compound	functional	remark	migration energy of the Ni–vacancy pair on Ru sites along [11̄00] [eV]	migration energy of the Ni–vacancy pair on Ru sites along [224̄3̄] [eV]	migration activation energy Em of interstitial(cy) Ni parallel to [11̄00] [eV]	migration activation energy Em of interstitial(cy) Ni parallel to [224̄3̄] [eV]
nickel diffusion along the (112̄4)[11̄00] symmetric tilt grain boundary in hexagonal close-packed ruthenium	r2SCAN	this method missed its lab check	1.86	1.62	2.22	1.90